Simulation summary

## m-HfO₂(-111) (bare, then O exchanged for 2 Cl, 5.3/nm²), recoil ejection of HfCl2 from the surface, whole-group outward normal kick of HfCl₂ (shared ligands counted), surface bonds 4 Hf-O + 2 Cl-Hf, Hf depth 5.73 Å below the highest atom, 1.31 nm² cell at 0 K
r²SCAN results
mean Hf–O anchoring bond length, pre-kick: 2.06 Å
mean Cl–Hf anchoring bond length, pre-kick: 2.47 Å
mean hafnium-chlorine bond length within the group before the kick: 2.61 Å
Σq_Bader of the group before the kick: 1.30 e
net atomic charge from Bader analysis of the Hf atom about to be kicked: 2.54 e
pre-recoil average Bader net charge of the hafnium atoms bonded to it: 2.54 e